First-principles data

Q: What does rev-vdW-DF2 give for MeCpH adsorbed on Rh(111) (MeCpH: 1-methylcyclopentadiene)?
A: The shortest adsorbate-to-substrate C–Rh bond distance is 2.11 Å and the d$_{max}$(C-C) within the adsorbate is 1.53 Å.